formula & space group & case & theory & remark & result \\
\hline
NiNa2Se2 & No. 36 & - & PBEsol & doubtful & static dielectric constant κ 15 \\
BiCr4Se8 & No. 166 & aluminum atom occupying a chromium lattice site (Al_Cr) (site 1 of 2), substituted fraction x = 1/8 & sX-LDA & - & net spin magnetisation per cell 19.03 μB; largest on-site spin moment 3.665 μB \\
V5Cr4Ni & P4/mmm & - & vdW-DF3-opt2 & - & electronic density of states near the Fermi level (within about 0.2 eV) 1.052 states/eV per atom \\
CuKS & No. 62 & - & PBEsol & - & bulk modulus K 19 GPa \\
ordered Hf0.5Ti0.5NiGe2 & No. 99 & neutral nickel-on-hafnium antisite (Ni_Hf), supercell size: 32 atoms, reference: pure elements & MACE-MPA-0 (machine-learned potential) & - & E_f 2.8 eV \\
In3Pd2 & No. 164 & - & LDA & - & electronic density of states near the Fermi level (within about 0.4 eV) 0.276 states/eV per atom \\
ordered In0.25Ga0.625Al0.125P & No. 156 & neutral indium-site vacancy (V_In) (site 1 of 2), supercell of 48 atoms & LDA & doubtful & net spin magnetisation per cell 0.002 μB; largest on-site spin moment 0.000 μB \\
(11-20)-oriented RuNbGe surface & No. 187 & 6.4 Å thick film & HSE06 & - & work function Φ 4.5 eV \\